Calculated properties

4H-silicon carbide in P6_3mc, F substituting for C (F_C), 4H, q = +1, Cs symmetry
functional: HSE06 at r2SCAN's lattice
mean distance from F to 2 Si neighbours (for the defect's F): 1.789 Å

disilicon dinitride oxide in Cmc2_1, vacancy-F pair (V_O–F_O), defect charge +1, near-Cs geometry, strictly C1
functional: RPBE at r2SCAN's lattice
mean distance from F to 2 Si neighbours (for the defect's F): 1.807 Å